Simulation summary

SnGe4 (space group I41/a) by r²SCAN+rVV10 → modulus of rigidity 46 GPa, Young's modulus (Y) 112 GPa
hexagonal boron nitride by r²SCAN+rVV10 → modulus of rigidity 100 GPa, Young's modulus (Y) 245 GPa [measured: Young's modulus = 33.73 GPa (α, ceramic, 298 K, hot-pressed, perpendicular to pressing direction); BN (cubic, F-43m): shear modulus = 405 GPa (polycrystal, 298 K)]
La₇BiNi₈O₃₂ (space group P1, #1) by r²SCAN+U → modulus of rigidity 45 GPa, Young's modulus (Y) 119 GPa
yttrium indate (YInO₃) (space group P6₃cm, #185) by r2SCAN → modulus of rigidity 64 GPa, Young's modulus (Y) 170 GPa
Y₄CaGe₄Te (space group Pmmn, #59) by r2SCAN → modulus of rigidity 46 GPa, Young's modulus (Y) 112 GPa
TaSiAs (space group P4/nmm, #129) by r2SCAN → modulus of rigidity 109 GPa, Young's modulus (Y) 269 GPa
PdWO4 (space group C2/c) by r²SCAN+U → modulus of rigidity 14 GPa, Young's modulus (Y) 34 GPa
LiFe2Ir4Ga (space group I41/amd) by r2SCAN → modulus of rigidity 116 GPa, Young's modulus (Y) 298 GPa
Ni₂Co (space group R3̄m, #166) by r2SCAN → modulus of rigidity 95 GPa, Young's modulus (Y) 249 GPa
Ag₂Pd (space group I4/mmm, #139) by r²SCAN+rVV10 → modulus of rigidity 39 GPa, Young's modulus (Y) 106 GPa
MnCo4Pt3 (space group R-3m) by r2SCAN → modulus of rigidity 93 GPa, Young's modulus (Y) 241 GPa
Sc₁₂K₂Ge₃S₁₂ (space group C2/m, #12) by r2SCAN → modulus of rigidity 39 GPa, Young's modulus (Y) 96 GPa